First-principles data

CoPdNi4 (P3m1)
functional: EAM (force field)
G_VRH: 64.72 GPa
isotropic Young's modulus in the Voigt–Reuss–Hill (VRH) scheme: 171.8 GPa
elastic tensor component C11: 277.4 GPa
elastic tensor component C12: 123.8 GPa
elastic tensor component C13: 101.2 GPa
elastic tensor component C33: 288.7 GPa

GaHfIr₂ (I4/mmm)
functional: MACE-MPA-0 (machine-learned potential)
G_VRH: 73.04 GPa
isotropic Young's modulus in the Voigt–Reuss–Hill (VRH) scheme: 197.6 GPa
elastic tensor component C11: 302.2 GPa
elastic tensor component C12: 201.9 GPa
elastic tensor component C13: 195.1 GPa
elastic tensor component C33: 242.9 GPa

As₃Cu₄Mg₄P (I4mm)
functional: MACE-MPA-0 (machine-learned potential)
G_VRH: 32.85 GPa
isotropic Young's modulus in the Voigt–Reuss–Hill (VRH) scheme: 87.39 GPa
highest Γ-point phonon frequency of the simulation cell: 267.9 cm^-1
formation energy referenced to the P4/nmm phases of MgCuAs and MgCuP: 3.366 meV/atom
VRH Poisson's ratio: 0.330
polycrystalline P-wave velocity: 5.021 km s⁻¹

La2Cu2In (Immm)
functional: PET-OMat-S (machine-learned potential)
G_VRH: 19.95 GPa
isotropic Young's modulus in the Voigt–Reuss–Hill (VRH) scheme: 53.18 GPa
VRH Poisson's ratio: 0.333
polycrystalline P-wave velocity: 3.327 km s⁻¹
polycrystalline transverse sound velocity: 1.665 km s⁻¹
Debye temperature from elastic constants: 192.8 K

half-Heusler GePtTi
functional: GGA-PBEsol
G_VRH: 64.66 GPa
isotropic Young's modulus in the Voigt–Reuss–Hill (VRH) scheme: 172.0 GPa
elastic tensor component C11: 224.9 GPa
elastic tensor component C12: 140.0 GPa
elastic tensor component C44: 85.72 GPa
VRH Poisson's ratio: 0.330

NiAgBi4 (P4/mmm)
functional: MACE-MPA-0 (machine-learned potential)
G_VRH: 10.44 GPa
isotropic Young's modulus in the Voigt–Reuss–Hill (VRH) scheme: 29.47 GPa
elastic tensor component C11: 69.46 GPa
elastic tensor component C12: 58.73 GPa
elastic tensor component C13: 41.75 GPa
elastic tensor component C33: 76.59 GPa

AlHf₂Ti (Fm3̄m)
functional: HSE
remark: doubtful
G_VRH: 51.81 GPa
isotropic Young's modulus in the Voigt–Reuss–Hill (VRH) scheme: 135.1 GPa
elastic tensor component C11: 145.4 GPa
elastic tensor component C12: 99.66 GPa
elastic tensor component C44: 88.71 GPa
VRH Poisson's ratio: 0.304

Al₃GaGe₂Sc₃ (P6̄2m)
functional: PET-OMAD-S (machine-learned potential)
G_VRH: 41.20 GPa
isotropic Young's modulus in the Voigt–Reuss–Hill (VRH) scheme: 106.5 GPa
elastic tensor component C11: 135.1 GPa
elastic tensor component C12: 80.29 GPa
elastic tensor component C13: 44.33 GPa
elastic tensor component C33: 162.7 GPa

CuTe₂Ti₆ (P6̄2m)
functional: GGA-PBEsol
G_VRH: 63.62 GPa
isotropic Young's modulus in the Voigt–Reuss–Hill (VRH) scheme: 163.8 GPa
elastic tensor component C11: 223.8 GPa
elastic tensor component C12: 101.2 GPa
elastic tensor component C13: 80.52 GPa
elastic tensor component C33: 192.6 GPa

Nb₂ReZn (P4/mmm)
functional: PET-OMat-S (machine-learned potential)
G_VRH: 64.64 GPa
isotropic Young's modulus in the Voigt–Reuss–Hill (VRH) scheme: 173.1 GPa
elastic tensor component C11: 269.6 GPa
elastic tensor component C12: 142.4 GPa
elastic tensor component C13: 160.2 GPa
elastic tensor component C33: 183.6 GPa

CdIn₄SSb₄ (R3m)
functional: GGA-PBEsol
G_VRH: 19.55 GPa
isotropic Young's modulus in the Voigt–Reuss–Hill (VRH) scheme: 51.06 GPa
elastic tensor component C11: 74.28 GPa
elastic tensor component C12: 31.02 GPa
elastic tensor component C13: 26.13 GPa
elastic tensor component C33: 79.23 GPa

PtSiZr (Pnma)
functional: r²SCAN
G_VRH: 108.9 GPa
isotropic Young's modulus in the Voigt–Reuss–Hill (VRH) scheme: 275.9 GPa
VRH Poisson's ratio: 0.266
polycrystalline P-wave velocity: 5.669 km s⁻¹
polycrystalline transverse sound velocity: 3.200 km s⁻¹
Debye temperature from elastic constants: 417.5 K

C₂Mo₂SiTi (P6₃/mmc)
functional: PET-OMAD-S (machine-learned potential)
G_VRH: 125.2 GPa
isotropic Young's modulus in the Voigt–Reuss–Hill (VRH) scheme: 318.9 GPa
elastic tensor component C11: 363.5 GPa
elastic tensor component C12: 144.4 GPa
elastic tensor component C13: 186.6 GPa
elastic tensor component C33: 357.3 GPa

TiV2C2 (R-3m)
functional: SevenNet-l3i5 (machine-learned potential)
G_VRH: 95.17 GPa
isotropic Young's modulus in the Voigt–Reuss–Hill (VRH) scheme: 233.9 GPa
elastic tensor component C11: 327.7 GPa
elastic tensor component C12: 90.52 GPa
elastic tensor component C13: 75.90 GPa
elastic tensor component C33: 195.6 GPa

Ag₂GaO₄Tl (P3̄m1)
functional: MACE-MPA-0 (machine-learned potential)
G_VRH: 28.82 GPa
isotropic Young's modulus in the Voigt–Reuss–Hill (VRH) scheme: 79.15 GPa
elastic tensor component C11: 132.8 GPa
elastic tensor component C12: 72.50 GPa
elastic tensor component C13: 69.53 GPa
elastic tensor component C33: 298.4 GPa

GaMoNbSc (P4mm)
functional: PET-OMat-S (machine-learned potential)
G_VRH: 53.49 GPa
isotropic Young's modulus in the Voigt–Reuss–Hill (VRH) scheme: 139.4 GPa
elastic tensor component C11: 202.4 GPa
elastic tensor component C12: 103.3 GPa
elastic tensor component C13: 76.89 GPa
elastic tensor component C33: 157.5 GPa

Ga₃InSeTe₃ (P3m1)
functional: rVV10
G_VRH: 13.97 GPa
isotropic Young's modulus in the Voigt–Reuss–Hill (VRH) scheme: 35.56 GPa
elastic tensor component C11: 63.03 GPa
elastic tensor component C12: 18.04 GPa
elastic tensor component C13: 11.67 GPa
elastic tensor component C33: 35.88 GPa

Al₂CuTi₃ (P3m1)
functional: PET-OMAD-S (machine-learned potential)
G_VRH: 30.87 GPa
isotropic Young's modulus in the Voigt–Reuss–Hill (VRH) scheme: 83.48 GPa
elastic tensor component C11: 118.6 GPa
elastic tensor component C12: 70.59 GPa
elastic tensor component C13: 76.30 GPa
elastic tensor component C33: 183.9 GPa

Ba₄PdPtSr₆ (C2/m)
functional: PET-OMAD-S (machine-learned potential)
G_VRH: 9.13 GPa
isotropic Young's modulus in the Voigt–Reuss–Hill (VRH) scheme: 22.23 GPa
highest Γ-point phonon frequency of the simulation cell: 140.7 cm^-1
formation energy referenced to the Immm phases of Ba₂Sr₃Pd and Ba₂Sr₃Pt: -0.906 meV/atom
VRH Poisson's ratio: 0.217
polycrystalline P-wave velocity: 2.503 km s⁻¹

B27-BTi
functional: PET-OMAD-S (machine-learned potential)
G_VRH: 163.3 GPa
isotropic Young's modulus in the Voigt–Reuss–Hill (VRH) scheme: 379.1 GPa
VRH Poisson's ratio: 0.161
polycrystalline P-wave velocity: 9.288 km s⁻¹
polycrystalline transverse sound velocity: 5.905 km s⁻¹
Debye temperature from elastic constants: 885.5 K
experiment: Young's modulus 371 GPa, Debye temperature 662 K (calorimetric, traces of TiB2, low-temperature specific heat)

AgCa₂CuS₄ (C2/m)
functional: GGA-PBEsol
G_VRH: 22.87 GPa
isotropic Young's modulus in the Voigt–Reuss–Hill (VRH) scheme: 60.37 GPa
VRH Poisson's ratio: 0.320
polycrystalline P-wave velocity: 4.712 km s⁻¹
polycrystalline transverse sound velocity: 2.424 km s⁻¹
Debye temperature from elastic constants: 296.5 K

chalcopyrite BeGeP₂
functional: r²SCAN
G_VRH: 70.79 GPa
isotropic Young's modulus in the Voigt–Reuss–Hill (VRH) scheme: 168.7 GPa
elastic tensor component C11: 161.5 GPa
elastic tensor component C12: 55.61 GPa
elastic tensor component C13: 54.88 GPa
elastic tensor component C33: 165.6 GPa

SrCa3Au2Sb2 (P-4m2)
functional: PET-OMAD-S (machine-learned potential)
G_VRH: 25.13 GPa
isotropic Young's modulus in the Voigt–Reuss–Hill (VRH) scheme: 63.89 GPa
highest Γ-point phonon frequency of the simulation cell: 205.5 cm^-1
formation energy referenced to the Fm3̄m phases of Sr₂AuSb and Ca₂AuSb: 7.626 meV/atom
VRH Poisson's ratio: 0.271
polycrystalline P-wave velocity: 3.455 km s⁻¹

W4C3 (R3m)
functional: PET-OMat-S (machine-learned potential)
G_VRH: 115.6 GPa
isotropic Young's modulus in the Voigt–Reuss–Hill (VRH) scheme: 311.3 GPa
elastic tensor component C11: 483.0 GPa
elastic tensor component C12: 237.8 GPa
elastic tensor component C13: 283.2 GPa
elastic tensor component C33: 477.5 GPa